* (021) Hf3PtN surface (space group Pnma): r²SCAN work function Φ 4.01 eV
* (001) HoCoSi2 surface (space group Cmcm), no spin: r²SCAN work function Φ 4.18 eV
* Co3Al4 (space group R-3m), (01-15) surface: r²SCAN work function Φ 4.43 eV
* (010) C49-TiSi2 surface: r²SCAN work function Φ 4.18 eV; vs expt.: TiSi2 (Fddd): work function 3.95 eV
* (110) Sc4Mg3Zn surface (space group P4/mmm): r²SCAN work function Φ 3.77 eV
* (11-20) Cr2Te3 surface (space group P-31c): r²SCAN work function Φ 5.31 eV
* (001) TbScGe surface (space group I4/mmm): r²SCAN work function Φ 2.54 eV
* (001) Ca2Ni2Zn surface (space group Immm), no spin: r²SCAN work function Φ 2.29 eV
* Ti2WB2 (space group P4/mbm), (201) surface: r²SCAN work function Φ 4.32 eV
* (10-10) hexagonal Fe7C3 surface: r²SCAN work function Φ 4.07 eV
* (102) MnCoGe4 surface (space group I4/m): r²SCAN work function Φ 4.38 eV
* (0001) D019 Co3Pt surface (space group P63/mmc): r²SCAN work function Φ 4.91 eV
* (110) La2GdSi2 surface (space group P4/mbm): r²SCAN work function Φ 2.58 eV
* (201) BiNiSe surface (space group P213): r²SCAN work function Φ 4.50 eV
* (112) SmNi2Sb2 surface (space group P4/nmm), no spin: r²SCAN+rVV10 work function Φ 4.22 eV
* (321) MnFe3 surface (space group Pm-3n): r²SCAN work function Φ 4.16 eV